{"formula": "CsH4KPd", "sg": "I-4m2, tetragonal", "case": "(100) face, 6.1 Å slab", "xc": "HISS+SOC", "conduction band minimum below the vacuum level [eV]": 1.08}
{"formula": "hafnia", "case": "thin (100)-oriented layer, film thickness ~7 Å", "xc": "rev-vdW-DF2", "conduction band minimum below the vacuum level [eV]": 2.35}
{"formula": "N2ScY", "sg": "I41/amd, tetragonal", "case": "(110) face, 6.6 Å slab", "xc": "r2SCAN+D3(BJ)-ATM", "conduction band minimum below the vacuum level [eV]": 1.73}
{"formula": "BiKSTe", "sg": "R3m, rhombohedral", "case": "(11-20) face, 4.3 Å slab", "xc": "r2SCAN meta-GGA", "conduction band minimum below the vacuum level [eV]": 2.43}
{"formula": "Ca3InN3", "sg": "Cmcm, orthorhombic", "case": "(001) face, 10.0 Å slab", "xc": "r2SCAN+rVV10", "conduction band minimum below the vacuum level [eV]": 3.11}
{"formula": "strontium trisulfide", "case": "thin (100)-oriented layer, film thickness ~13 Å", "xc": "sX-LDA", "conduction band minimum below the vacuum level [eV]": 3.99}
{"formula": "CdHg3ZnSe5", "sg": "Imm2", "case": "(100) surface, 8.5 Å film", "xc": "HSE06 hybrid DFT", "conduction band minimum below the vacuum level [eV]": 4.36}
{"formula": "defect wurtzite HC2N3", "case": "(110) face, 3.9 Å slab", "xc": "HSE12s", "conduction band minimum below the vacuum level [eV]": 3.18}
{"formula": "K2PtAs2", "sg": "Cmcm", "case": "(100) surface, 6.3 Å film", "xc": "HSE06 hybrid DFT", "conduction band minimum below the vacuum level [eV]": 1.09}
{"formula": "SrScIn", "sg": "P4/nmm", "case": "(100) surface, 9.8 Å film", "xc": "rMS-RPBEl", "conduction band minimum below the vacuum level [eV]": 2.85}
{"formula": "ilmenite-type nickel(II) titanate", "case": "(11-20) face, 10.0 Å slab", "xc": "HISS", "remark": "not the ground state", "conduction band minimum below the vacuum level [eV]": 3.79}
{"formula": "Ga2AlAs3", "sg": "C2", "case": "(100) surface, 12.0 Å film", "xc": "PBEsol+D3", "conduction band minimum below the vacuum level [eV]": 4.02}
{"formula": "Al2BP3", "case": "thin (100)-oriented layer, about 7 Å thick, orientation given in the ordered crystal's axes, with arsenic in place of the outermost phosphorus", "xc": "DFT (PBEsol)", "conduction band minimum below the vacuum level [eV]": 4.72}
{"formula": "alpha-OsP4", "sg": "P21/c", "case": "(010) surface, 9.3 Å film", "xc": "r2SCAN meta-GGA", "conduction band minimum below the vacuum level [eV]": 5.10}
{"formula": "ordered In0.75Al0.25Sb", "sg": "P3m1, trigonal", "case": "(11-20) face, 4.5 Å slab", "xc": "r2SCAN meta-GGA", "conduction band minimum below the vacuum level [eV]": 3.64}
{"formula": "BiFeO6Pb2", "sg": "C2/m, monoclinic", "case": "(010) face, 5.7 Å slab", "xc": "r2SCAN meta-GGA", "remark": "not the ground state", "conduction band minimum below the vacuum level [eV]": 4.21}